Simulation summary

Within MACE-MPA-0 (machine-learned potential), the (100) surface plane of orthorhombic PtSi2Zr (Pmn21) (thickness t = 4.1 Å) is found to have a surface energy σ of 1.25 J m⁻². The (001) surface plane of β-beryllium monoxide (thickness t = 12.1 Å) was studied in DFT-PBEsol, where its surface energy σ equals 1.91 J m⁻².